Computed values

* NbSSe (P63mc), ultrathin sheet, 2 ML: DFT-r2SCAN DOS at the Fermi level 0.955 states/eV per atom
* NbTaSe8 (P422), (110) surface plane, t_film = 12.5 Å: r2SCAN+D3(BJ)-ATM (remark: doubtful) DOS at the Fermi level 0.219 states/eV per atom
* MoTa (Cmmm): DFT-r2SCAN DOS at the Fermi level 0.701 states/eV per atom
* Si2CGe (R3m), (11-20) surface plane, t_film = 6.9 Å: DFT-PBE DOS at the Fermi level 0.289 states/eV per atom
* W2NbS4Se2 (Cm): PBE+D3(BJ) DOS at the Fermi level 0.366 states/eV per atom
* WCu (Cmme), (110) surface, 10.2 Å film: DFT (LDA) (remark: doubtful) DOS at the Fermi level 0.617 states/eV per atom
* barium monosilicide (Cmcm), (001) surface plane, t_film = 10.2 Å: DFT-PBE DOS at the Fermi level 0.660 states/eV per atom
* AlBP2 (Cm), (010) surface, 5.0 Å film: DFT-r2SCAN DOS at the Fermi level 0.239 states/eV per atom
* PtMn3 (P63/mmc), (0001) surface plane, t_film = 4.0 Å: DFT-PBEsol (remark: doubtful) DOS at the Fermi level 1.315 states/eV per atom
* Co2Ru (P-3m1): DFT (LDA) (remark: not the ground state) DOS at the Fermi level 1.439 states/eV per atom, mean magnitude of the group velocity on the Fermi surface 3.284 10⁵ m/s, spin polarization P close to the Fermi level -16.99 %, largest local spin magnetic moment μ_spin 1.189 μ_B
* Ag2Ru (Fm-3m), (111) surface plane, t_film = 14.4 Å: DFT-PBE DOS at the Fermi level 0.846 states/eV per atom, spin polarization P close to the Fermi level -67.57 %, largest local spin magnetic moment μ_spin 1.786 μ_B
* cobalt monoboride (Pnma): DFT-PBE DOS at the Fermi level 0.105 states/eV per atom
* hafnium carbide, thin film exposing the (110) face, t ≈ 10 Å, outermost C atoms replaced with N: DFT (LDA) (remark: doubtful) DOS at the Fermi level 0.329 states/eV per atom
* tantalum disilicide (I4/mmm), (001) surface plane, t_film = 16.3 Å: DFT-PBE DOS at the Fermi level 0.312 states/eV per atom
* Cr2NiTe4 (C2/m), (001) surface plane, t_film = 11.9 Å: WC DOS at the Fermi level 0.852 states/eV per atom, spin polarization P close to the Fermi level 16.48 %, largest local spin magnetic moment μ_spin 3.655 μ_B
* CoPdSi2 (P21): DFT-PBE DOS at the Fermi level 0.442 states/eV per atom
* MgP2TiS6 (C2), ultrathin sheet, 1 ML: PBE+D3(BJ) (remark: not the ground state; doubtful: the smearing may have much effect on the result) DOS at the Fermi level 0.278 states/eV per atom, spin polarization P close to the Fermi level 44.73 %, largest local spin magnetic moment μ_spin 1.153 μ_B
* orthorhombic platinum silicide: DFT-PBEsol DOS at the Fermi level 0.218 states/eV per atom
* rhodium (Fm-3m), (111) surface plane, t_film = 4.4 Å: DFT-PBEsol DOS at the Fermi level 1.721 states/eV per atom
* tantalum disulfide (R-3m), ultrathin sheet, 5 ML: LDA (VWN) DOS at the Fermi level 0.498 states/eV per atom
* bismuth oxytelluride (I4/mmm): DFT-PBEsol DOS at the Fermi level 0.038 states/eV per atom
* HfSeTe (P3m1), ultrathin sheet, 2 ML: rev-vdW-DF2 DOS at the Fermi level 0.247 states/eV per atom
* NbTa5 (P2/m): DFT-PBEsol DOS at the Fermi level 1.262 states/eV per atom
* NbW2Mo2 (Fmmm), (010) surface, 4.5 Å film: DFT-PBEsol DOS at the Fermi level 0.798 states/eV per atom
* AlGaMn2 (Pmmm), (110) surface plane, t_film = 13.0 Å: DFT-r2SCAN (remark: doubtful) DOS at the Fermi level 0.446 states/eV per atom, spin polarization P close to the Fermi level -22.82 %
* ReW2, thin film exposing the (001) face, ~13 Å thick ({110} of the parent cubic lattice): DFT-PBEsol DOS at the Fermi level 0.901 states/eV per atom
* PtNiGeSi (Pmn21): DFT-r2SCAN DOS at the Fermi level 0.285 states/eV per atom
* ZrCaSi2, thin film exposing the (010) face, thickness: approx. 8 Å, indexing: ordered cell: r2SCAN+SOC DOS at the Fermi level 0.785 states/eV per atom
* Ni3CoHf2Si4 (Cm), (010) surface plane, t_film = 7.4 Å: DFT-PBEsol (remark: doubtful: the cells may differ in a second way, such as a distortion that only some of them made, so their differences needn't come from the stated change) DOS at the Fermi level 0.710 states/eV per atom
* gamma-TiCu (P4/nmm): DFT (LDA) DOS at the Fermi level 0.604 states/eV per atom, mean magnitude of the group velocity on the Fermi surface 3.828 10⁵ m/s
* FeCo, thin film exposing the (110) face, t ≈ 12 Å, outermost Fe atoms replaced with Ru: DFT-r2SCAN DOS at the Fermi level 0.396 states/eV per atom, spin polarization P close to the Fermi level -20.30 %, largest local spin magnetic moment μ_spin 3.101 μ_B
* TiSnS2Se2 (Cm), sheet, 2 layers: PBE+D3(BJ) DOS at the Fermi level 0.200 states/eV per atom